According to PBEsol, YIrAl4Si2 (P4/mmm) has a bulk modulus B0 of 111 GPa.
According to PET-MAD-S 1.6 (machine-learned potential), CaPbMo2O8 (I-4) has a transverse elastic wave velocity in the polycrystal of 2.387 km/s and a Debye temperature from elastic constants of 330.4 K.
According to PBEsol, NaMoGa2F6 (Fm-3m) (remark: without LO-TO splitting) has a top zone-centre optical mode of 548 cm⁻¹.
According to r2SCAN, Sc3Rh2In3 (P-62m) has a basal-plane resistivity due to electron-phonon scattering at 300 K of 33.27 μΩ cm, a c-axis ρe-ph at 300 K of 18.36 μΩ cm, a λe-ph of 0.451 and an electron mean free path λ (300 K) of 5.352 nm.